{"compound": "InGaAl2O6", "space_group": "Cm", "system": "+4.5% biaxial strain in the (010) plane, other dimensions held", "method": "PBE0@PBE", "computed band gap [eV]": 4.6}
{"compound": "HgPbSeTe", "space_group": "R3m", "method": "DFT (PBE)", "energy of formation [eV per atom]": -0.2}
{"compound": "PbSc2ZrO6", "space_group": "R32", "system": "at 8 GPa", "method": "DFT (PBEsol)", "volume [Å³ per atom]": 12}
{"compound": "SnGeO4", "space_group": "Cmmm", "system": "+1.5% uniaxial strain along [100], other dimensions held", "method": "AM05", "computed smallest direct gap [eV]": 0.158}